First-principles data

r2SCAN meta-GGA run on LaNdS₂F₂ [P4mm] finished: DOS effective mass md* of the conduction band = 0.49 m₀, CB effective density of states at room temperature = 8.5e+18 per cm³, CB1–CB2 separation = 1.36 eV, hole effective mass = 1.3 m₀, m*_DOS,h = 3.8 m₀, effective density of states in the valence band at room temperature = 1.9e+20 per cm³
r2SCAN+U shifted to the HSE06 gap run on MgInCrO₄ [P4₁22] finished: static refractive index n(0) = 1.93, ε_inf = 3.72, RI at 589 nm = 1.97, Δn(λ → ∞) = 0.003, Δn(589 nm) = 0.003, constringence = 35
r2SCAN+U run on NiAl₂TeO₆ [C2/c] finished: electron effective mass along [010] = 0.94 m₀, effective mass mn* for electrons 2° away from the c axis = 1.9 m₀, effective mass of electrons at an angle of 2° to the normal of the (100) plane = 25 m₀
r2SCAN+rVV10 run on Cs₂NaTlBr₆ [Fm3̄m] finished: enthalpy of formation = -1.46 eV atom⁻¹
r2SCAN+rVV10 run on SrCu2F8 [C2/m] finished: average QTAIM charge of Sr = 1.77 e, average QTAIM charge of Cu = 1.61 e, average QTAIM charge of F = -0.62 e
r2SCAN+rVV10 shifted to the HSE06 gap run on Ba2BiAlTe5 [Cmc21] finished: static refractive index n(0) = 2.98, ε_inf = 8.86, RI at 589 nm = 3.59, Δn(λ → ∞) = 0.113, Δn(589 nm) = 0.236, threshold energy for direct absorption of 1 per micrometer = 1.99 eV
r2SCAN meta-GGA run on Ba₂Pd₄GeSb₃ [P4̄m2] finished: germanium 4p occupation number per atom = 2.9, occupied Ge 4p band centre relative to EF = -2.68 eV, antimony 5s occupation number per atom = 1.7, occupied Sb 5s band centre relative to EF = -9.57 eV, antimony 5p occupation number per atom = 3.7, occupied Sb 5p band centre relative to EF = -3.00 eV
r2SCAN meta-GGA run on ordered La₂ZnIn₀.₅Al₀.₅ [R3̄m] finished: σ_abs/V for a small spherical nanoparticle in water at λ = 400–700 nm = 16 μm²/μm³, σ_abs/V for a small spherical nanoparticle in water at λ = 700–1350 nm = 4.4 μm²/μm³
r2SCAN+rVV10 run on zinc dinitrate (Zn(NO₃)₂) [R3] finished: average QTAIM atomic volume of Zn = 9.1 Å^3, average QTAIM atomic volume of N = 5.0 Å^3, average QTAIM atomic volume of O = 12.6 Å^3
r2SCAN meta-GGA run on RbK2PtO4 [I-4m2] finished: magnitude of the Pt spin magnetic moment with spin-orbit coupling = 0.81 μB, magnitude of the O spin magnetic moment with spin-orbit coupling = 0.38 μB
r2SCAN meta-GGA run on Ni₃Sn₄ [C2/m] finished: average QTAIM charge of Ni = -0.41 e, average QTAIM charge of Sn = 0.30 e
r2SCAN+U run on CaV₂(PO₄)₃ [C2] finished: elastic constant C11 = 221 GPa, elastic constant C12 = 104 GPa, elastic constant C13 = 98.6 GPa, elastic constant C22 = 221 GPa, elastic constant C23 = 98.9 GPa, elastic constant C33 = 214 GPa